Calculations on zinc substituting for lanthanum in hexagonal lanthanum sesquioxide (in its lowest form at each charge) with DD-r²SCAN (remark: not checked against measurements) yield a V_rel (q = -1, E_F = VBM) of -2.7 Å^3, a relaxation volume in charge state -1 with the Fermi level at the conduction band minimum of -3.2 Å^3, a sensitivity of the defect formation energy to biaxial tensile strain in the (001) plane, charge state -1, electron chemical potential at the VBM of 116 meV/% and a formation energy change per unit tensile strain under [100] uniaxial stress, q = -1, E_F at the valence band maximum of 22 meV/%.
With DD-r²SCAN, we obtain for the zinc-boron pair (Zn_Si–B_Si) in Si (elemental silicon) (in its lowest form at each charge) (remark: the pair may not be bound) a V_rel (q = -2, E_F = VBM) of -13.3 Å^3, a relaxation volume in charge state -2 with the Fermi level at the conduction band minimum of -7.9 Å^3, a sensitivity of the defect formation energy to biaxial tensile strain in the (001) plane, charge state -2, electron chemical potential at the VBM of 104 meV/%, a strain sensitivity of the defect formation energy under [110] uniaxial tensile stress, signed minimum over orientations (q = -2, Fermi level at VBM) of 33 meV/% and a formation energy change per unit tensile strain under [110] uniaxial stress, highest value over orientations, q = -2, E_F at the valence band maximum of 64 meV/%.
With DD-r²SCAN, we obtain for fluorine substituting for oxygen in m-hafnium(IV) oxide (in its lowest form at each charge) (remark: not checked against measurements) a V_rel (q = +1, E_F = VBM) of -0.5 Å^3, a relaxation volume in charge state +1 with the Fermi level at the conduction band minimum of 0.7 Å^3, a sensitivity of the defect formation energy to biaxial tensile strain in the (001) plane, charge state +1, electron chemical potential at the VBM of 12 meV/% and a formation energy change per unit tensile strain under [100] uniaxial stress, q = +1, E_F at the valence band maximum of 33 meV/%.
Calculations on gold substituting for ruthenium in B2 ruthenium monoaluminide in Pm3̄m with r²SCAN (remark: not checked against measurements) yield a V_rel of 3.3 Å^3, a slope of the defect formation energy versus biaxial strain in the (001) plane (tensile positive) of -49 meV/% and a formation energy change per unit tensile strain under [100] uniaxial stress of -17 meV/%.